First-principles data

When trigonal Na₃InCl₆ is calculated with DFT-PBE, the formation enthalpy is -1.59 eV atom⁻¹.